rev-vdW-DF2 gives the band of the symmetric Ru-C stretch of CH bonded to two C and Ru (one mode per cell) at the reacting site after the step O-H* + RuCp2 → O-Ru(C5H5)* + CpH on surface-hydroxylated α-Al2O3(0001) with bridge-bonded OH at an areal density of 15.3 nm⁻² (lateral cell size 1.4 nm²) (remark: such values missed their lab check in r2SCAN+rVV10; the product may have lower forms; less sure, as it couples to atoms that were held) a harm. freq. of 422 1/cm.
r²SCAN predicts that a Zn atom (bonded to 3 O and 1 H; to 4 O without the defect; 1.69 Å from the defect) at an O vacancy holding one H (charge -1; as H on metal; the missing O was bonded to 4 Zn; nearest metals Zn at 1.8 Å, Zn at 1.8 Å, Zn at 2.0 Å, Zn at 2.1 Å and Zn at 2.9 Å) in amorphous ternary oxide containing indium and zinc in a mole ratio of 1 to 2 (remark: such values missed their lab check; a learned potential made the glass; it may ionize in a larger cell; metals trap two of the electrons, and in HSE06 such forms are almost never as stable as charge +1) has a ⁶⁷Zn quadrupole coupling C_Q (eQV_zz/h) of -15.6 MHz and a quadrupolar asymmetry parameter ηQ of 0.72.